Q: What does LAK give for ZrPtP₂Cl₂ (P2/m) (remark: doubtful: it includes the strain energy of another functional's geometry)?
A: The enthalpy of formation is -0.63 eV per atom.

Q: What does DFT-PBEsol give for NbSiC₂ (P6₃mc)?
A: The enthalpy of formation is 0.14 eV per atom.

Q: What does HSE06@PBE give for GaAlAsSb (Pmm2)?
A: The computed lowest direct bandgap is 0.794 eV.

Task: estimate the DFT-PBE result for FeSe (P4/nmm) (uniaxially strained by +3% along [110], zero transverse strain) (remark: doubtful).
Answer: density of states within about 0.2 eV of the Fermi energy 0.727 states/eV per atom and ⟨v_F⟩ 2.460 10⁵ m/s

Q: What does Tersoff (force field) give for SiGe (Iba2) (biaxially strained by +3.6% in the (001) plane)?
A: The volume per atom is 20.4 Å^3/atom.

Q: What does DFT-PBE give for Ba₂TiRuO₆ (P4/mmm)?
A: The volume per atom is 13.0 Å^3/atom.

Q: What does r2SCAN+rVV10 give for NaGe₅ (P-42₁m) (-1% [110] uniaxial strain)?
A: The density of states within about 0.4 eV of the Fermi energy is 0.178 states/eV per atom.

Q: What does DFT (r2SCAN) give for Sr₂ScNbO₆ (P4/mmm) (remark: doubtful)?
A: The hole eff. mass (directional harmonic avg.) is 1.553 m₀.

Q: What does HSEsol give for a 2D slab of WMoO₆?
A: The computed E_g is 1.10 eV.

Task: estimate the MEAM (force field) result for Fe4Co3Ni (Cmmm) (-1.5% uniaxial strain along [010]).
Answer: strain-induced change in total energy 0.501 meV/atom and applied uniaxial stress (σ > 0 for tension) -0.938 GPa

As measured, SiC (3C) at ambient pressure has a band gap of 2.3 eV (indirect; same value listed for 0 K and room temperature).
Task: estimate the PBE0@PBE result for 14H-SiC (at 7.5 GPa).
Answer: computed E_g 3.39 eV

Q: What does DFT-PBE give for MgZnO2 (P3m1)?
A: The m_e* is 0.25 m₀.

Q: What does DFT-PBEsol give for MoGeSi (I4mm) (+1.5% biaxial (001) strain at constant perpendicular cell length)?
A: The average nearest-neighbor distance is 2.625 angstrom, the minimum first-shell coordination distance d_min of Mo is 2.652 angstrom and the maximum first-shell bond length around molybdenum is 2.738 angstrom.

Q: What does hybrid DFT (HSE06) give for O'3-NaNiO₂?
A: The magnetic moment is 0.25 μB per atom.

Q: What does DFT (r2SCAN) give for GaIn3Sb4 (Amm2)?
A: The volume per atom is 33.7 Å^3/atom.

Q: What does DFT (LDA) give for SiCO4 (C2) (remark: doubtful: it includes the strain energy of another functional's geometry)?
A: The enthalpy of formation is -2.17 eV per atom.

Task: estimate the GFN1-xTB (tight binding) result for GeSi2 (Imma).
Answer: hole eff. mass (directional harmonic avg.) 0.213 m₀

Task: estimate the PBE+D3(BJ) result for Hg₂Sb₂Te₅ (P-3m1) (biaxially strained by +1% in the (0001) plane).
Answer: mean in-plane stress σ_∥ (positive = tensile) 0.570 GPa

Task: estimate the MACE-MPA-0 (machine-learned potential) result for K₆BiAs (P4/mmm).
Answer: G_VRH 5.64 GPa, VRH Young's modulus 14.82 GPa, elastic stiffness coefficient c11 24.89 GPa, elastic stiffness coefficient c12 3.31 GPa, elastic stiffness coefficient c13 11.93 GPa and elastic stiffness coefficient c33 14.85 GPa

Task: estimate the DFT-PBE result for A-type Lu₂O₃ (+0.8% [0001] uniaxial strain).
Answer: ⟨ε_⊥⟩ -0.194 %

Task: estimate the SevenNet-l3i5 (machine-learned potential) result for Mg3Zn2O5 (C2/m) (-1.5% uniaxial strain along [001]).
Answer: volume per atom 9.8 Å^3/atom

Q: What does DFT (r2SCAN) give for Pb₇SSe₃Te₃ (Cm)?
A: The minimum first-shell coordination distance d_min of Se is 3.004 angstrom and the maximum first-shell bond length around selenium is 3.418 angstrom.

Q: What does DFT-PBEsol give for Ag₂SiF₆ (Fm-3m)?
A: The bulk modulus B_0 is 45 GPa.

Task: estimate the DFT-PBE result for VSe (P6₃/mmc) (remark: not the ground state).
Answer: density of states within about 0.2 eV of the Fermi energy 0.740 states/eV per atom, ⟨v_F⟩ 2.415 10⁵ m/s, electron spin polarization in an energy window around E_F 51.57 % and maximum local spin moment 2.005 Bohr magnetons